| compound | case | functional | remark | ²³Na NQCC [MHz] | site spin magnetisation (Voronoi-cell integration) [electrons] |
|---|---|---|---|---|---|
| MgO | Ti-Na pair (Ti_Mg–Na_Mg), charge -1, spin 1, about C2v symmetry, nucleus: Na with 6 O at 2.21 to 2.23 Å, part of the defect, 2.96 Å from the atom with the most spin | HSE06 | - | 0.38 | 0.003 |
| cubic diamond (C) | substitutional Na impurity (Na_C), charge -1, spin 1, about C2v symmetry, nucleus: Na with 12 C at 1.87 to 2.57 Å, part of the defect, 1.87 Å from the atom with the most spin | PBEsol on HSE06 geometries | not a gapped ground state in this method | -0.67 | 0.107 |